Simulation summary

* orthorhombic AgBiOTe (Cmme, orthorhombic), at 1.5 GPa: HSE06 (remark: without LO-TO splitting) highest Γ-point phonon frequency 398 cm-1
* BaGaSb (P3m1): HSE12s computed lowest direct bandgap 0.835 eV